Calculated properties

Formula  Case  Theory  Remark  Result
gaseous Fe(chd)(CO)2  name: dicarbonyl(1,3-cyclohexadiene)iron  binary-encounter-Bethe (BEB) theory on Hartree-Fock orbitals with an ωB97M-V threshold  not checked against measurements; its ionization threshold is unsure; a ground state's spin is unsure  Maxwellian electron-impact ionization rate coefficient at T_e = 2 eV 1.1e-15 m³/s; Maxwellian electron-impact ionization rate coefficient at T_e = 3 eV 6e-15 m³/s; Maxwellian electron-impact ionization rate coefficient at T_e = 5 eV 3.1e-14 m³/s
S substituting for Ir at the metastable form of the coincidence interface of IrAl(110) with O-terminated α-quartz SiO2(0001)  Γ = 1/1.27 atoms/nm², 10:6 interface supercell, twisted by 0°, SiO2 lattice strained 1.4% and -0.6%  RPBE  the same calculation in r2SCAN missed its lab check; an idealized interface, with no sites tried inside the SiO2; the partner has distorted; the clean interface may be only metastable; the fracture surfaces are metastable; the conductor would break within itself first; the bare oxygen-rich face may have a lower form  Rice-Wang change in work of separation per solute atom, solute on the IrAl fracture surface (negative if embrittling) -1.52 eV